Calculations on Mg3MoN4 (C2/m) with r2SCAN yield a shear modulus μ of 62.0 GPa, a modulus of elasticity of 157 GPa, a Poisson's ratio of 0.27, a D_calc of 3.83 g/cc, an incompressibility K of 101 GPa and a universal anisotropy of 1.5. With r2SCAN, we obtain for MgAg8Ga4 (C2/m) an interband contribution to ε2 at 0.5 eV of 122, an interband contribution to ε2 at 0.75 eV of 77, an interband contribution to ε2 at 1 eV of 42, an interband contribution to ε2 at 1.25 eV of 26, an interband contribution to ε2 at 1.5 eV of 20 and an interband contribution to ε2 at 2 eV of 16.